r2SCAN run on Ga₄Zr₂Hf (Immm) finished: mean atomic volume = 18.5 A^3/atom
MACE-MPA-0 (machine-learned potential) run on ordered ZnIn₀.₅Al₁.₅O₄ (Cm) finished: lowest zone-center optical phonon frequency (negative if imaginary) = 96.93 1/cm